Calculated properties

With r2SCAN+rVV10, without spin-orbit coupling, averaged at 300 K, over all directions, we obtain for LiDyO2 (R-3m, rhombohedral) a mean hole mass of 2.08 mₑ.
Calculations on Li2TeO4 (Pbcn, orthorhombic) with r2SCAN+rVV10, averaged at 300 K yield a mean hole mass of 2.79 mₑ.
With r2SCAN, averaged at 300 K, over all directions, we obtain for Si9O17 (P31, trigonal) a mean hole mass of 1.75 mₑ.
With r2SCAN+rVV10, averaged at 300 K, we obtain for ilmenite-type LiAsO3 a mean hole mass of 4.73 mₑ.
Calculations on Pb(SO4)F2 (P21/c) with r2SCAN+rVV10, averaged at 300 K yield a mean hole mass of 5.54 mₑ.
Calculations on Ac3AuSiSe7 (P63) with r2SCAN+rVV10, without spin-orbit coupling, averaged at 300 K, over all directions yield a mean hole mass of 1.68 mₑ.
With r2SCAN+rVV10, averaged at 300 K, we obtain for LiZnSnSbO6 (R3, rhombohedral) a mean hole mass of 3.38 mₑ.
With r2SCAN, averaged at 300 K, over all directions, we obtain for LiMgZnAlS4 (Pc, monoclinic) a mean hole mass of 1.80 mₑ.
With r2SCAN, averaged at 300 K, over all directions, we obtain for AgBO2 (Cc, monoclinic) a mean hole mass of 1.20 mₑ.
Calculations on Rb5K2Ag8V5O20 (C2) with r2SCAN+rVV10, without spin-orbit coupling, averaged at 300 K, over all directions yield a mean hole mass of 2.24 mₑ.
Calculations on TlHo3(AsO4)4 (Pmmn) with r2SCAN+rVV10, averaged at 300 K yield a mean hole mass of 3.43 mₑ.
With r2SCAN, without spin-orbit coupling, averaged at 300 K, over all directions, we obtain for 2H delafossite AgAlO2 a mean hole mass of 2.61 mₑ.
Calculations on ScSbO4 (P-421m) with r2SCAN+rVV10, averaged at 300 K yield a mean hole mass of 1.80 mₑ.
With r2SCAN, averaged at 300 K, over all directions, we obtain for ordered CuAlTe0.5S1.5 (C2, monoclinic) a mean hole mass of 0.90 mₑ.
With r2SCAN+rVV10, without spin-orbit coupling, averaged at 300 K, over all directions, we obtain for wurtzite BeSe (P63mc) a mean hole mass of 0.81 mₑ.
Calculations on SrMn4S5 (R-3m, rhombohedral) with r2SCAN+rVV10, without spin-orbit coupling, averaged at 300 K, over all directions yield a mean hole mass of 0.69 mₑ.